{"formula": "ruthenium aluminide (RuAl)", "sg": "#221", "case": "vacancy-assisted Pd migration, occupying the Ru lattice site, associated with a missing Ru atom", "xc": "optB86b-vdW on r²SCAN geometries", "remark": "not checked against measurements; activation energies built on it missed their lab check", "migration barrier (in all three dimensions) [eV]": 2.27, "top of the highest hop in which the guest moves (above the lowest guest-vacancy pair) [eV]": 1.92}
{"formula": "magnesium oxide (MgO)", "sg": "#225", "case": "Ag interstitial migration, path: the lowest for long-range travel, charge +1", "xc": "r2SCAN", "remark": "not checked against measurements", "migration barrier [eV]": 0.09}
{"formula": "o-hafnium oxide", "sg": "#29", "case": "Li interstitial migration, path: the lowest for long-range travel along one line, charge +1", "xc": "PBEsol", "remark": "not checked against measurements", "migration barrier [eV]": 1.13, "migration volume (positive if pressure raises the barrier) [Å³]": 0.1, "slope of the migration barrier with tensile biaxial strain in the (001) plane [meV/%]": -9, "slope of the migration barrier with tensile strain under uniaxial stress along [100] [meV/%]": -12}
{"formula": "α-tungsten", "case": "diffusion of the Cu_W-V_W complex, path: the lowest for long-range travel", "xc": "r2SCAN", "migration barrier [eV]": 1.94}
{"formula": "cobalt disilicide (CoSi2)", "sg": "#225", "case": "vacancy-assisted Al migration, occupying the Si lattice site, associated with a missing Si atom", "xc": "r2SCAN", "remark": "not checked against measurements; a structure wasn't relaxed in its final electronic state; a saddle isn't fully relaxed; an upper bound; activation energies built on it missed their lab check", "migration barrier (in all three dimensions) [eV]": 1.80, "top of the highest hop in which the guest moves (above the lowest guest-vacancy pair) [eV]": 1.44}
{"formula": "rock-salt titanium nitride", "sg": "#225", "case": "H interstitial migration, path: the lowest for long-range travel", "xc": "RPBE", "remark": "not checked against measurements", "migration barrier [eV]": 0.37}
{"formula": "lone copper atom adsorbed on the (110) plane of its own fcc crystal (Cu)", "case": "unreconstructed", "xc": "RPBE", "remark": "the same calculation in r2SCAN missed its lab check", "migration barrier (along [-110]) [eV]": 0.27, "activation energy of diffusion, formation plus migration (along [-110]) [eV]": 0.57, "migration barrier (across [-110]) [eV]": 0.31, "activation energy of diffusion, formation plus migration (across [-110]) [eV]": 0.61}
{"formula": "scandium trialuminide (Al3Sc)", "sg": "#221", "case": "Al_Sc-V_Sc pair", "xc": "PBEsol", "remark": "the same calculation in r2SCAN missed its lab check on diffusion in compounds", "migration barrier [eV]": 3.29, "activation energy of diffusion, formation plus migration (stoichiometric crystal at 300 °C) [eV]": 6.28, "migration barrier counted from the lowest metastable state on its path [eV]": 2.04}